Computed values

HSE run on K2 La1 N1 O11 Th5 (Pm, monoclinic) finished: volume = 16.3 Å³ per atom